Simulation summary

IrTcZr2 in Fm-3m, No. 225 by DFT (r2SCAN) → logarithmic average phonon frequency ω_log in r2SCAN 20.4 meV, electron–phonon coupling constant times mean square phonon energy 66 meV²
calcium-intercalated graphite (C6Ca) by DFT (r2SCAN) → logarithmic average phonon frequency ω_log in r2SCAN 31.8 meV, clean-limit London penetration depth (r2SCAN) 44 nm, intrinsic coherence length ξ_0 from r²SCAN 47 nm, Fermi-surface variation of the superconducting energy gap Δ calculated with r2SCAN 62 %, electron–phonon coupling constant times mean square phonon energy in r2SCAN 4554 meV²